DFT results

compound	case	theory	remark	stable charge state at the VBM of amorphous HfO2 [e]	stable charge state at the CBM of amorphous HfO2 [e]
V_O with added F near the a-HfO2/a-Al2O3 interface	within non-crystalline HfO2, 1.9 Å from interface no. 1	TASK	one site in one model; shallow levels aren't counted; a nearby site is lower; a lower state of another sort isn't counted	1	-1
V_O–2F complex near the interface of a-HfO2 on a-SiO2	within non-crystalline HfO2, 2.7 Å from interface no. 1	r2SCAN meta-GGA	one site in one model; shallow levels aren't counted; includes a wider rearrangement of the stack	2	0.00